Computed values

r²SCAN predicts that an interstitial chlorine atom in Pt (Fm-3m) (lowest-energy site, Cl coordinated by 4 Pt) (remark: run without spin, though r2SCAN would give the crystal moments) has a shortest Cl-Pt interatomic distance of 2.15 Å and a shortest distance from Cl to any Pt site of the undistorted host lattice of 1.71 Å.